Computed values

[PBEsol+SOC] Nd2BiO2 (space group #139): total magnetic moment per atom = 1.2 Bohr magnetons per atom
[PET-OMat-S (machine-learned potential)] GaAlS3 (space group Cc): B0 = 30 GPa